First-principles data

With r2SCAN + Landauer transport, we obtain for interstitial C at the asymmetric 86° grain boundary (8 -9 1 5)/(4 -3 -1 -15) in hcp Ru (site ranked 62 of 84 from the most stable by a learned potential, 0.97 solute atoms per nm²) (remark: this method missed its lab check on pure metals' clean boundaries) a specific resistance added to the clean boundary's of 0.028 fΩ m², a specific resistance of 0.842 fΩ m², a mean electron reflection probability (incident from the (8 -9 1 5) grain) of 55.1 %, a mean electron reflection probability (incident from the (4 -3 -1 -15) grain) of 60.9 % and a Landauer conductance per area of 0.6887 ×10¹⁵ S/m².
With PBEsol + Landauer transport, we obtain for N at the bcc Mo Σ5(001) twist boundary (interstitial, 1.01 solute atoms per nm²) (remark: the same calculation in r2SCAN missed its lab check on pure metals' clean boundaries; may not be converged) a specific resistance added to the clean boundary's of 0.020 fΩ m², a specific resistance of 1.09 fΩ m², a mean electron reflection probability of 58.2 % and a Landauer conductance per area of 0.5317 ×10¹⁵ S/m².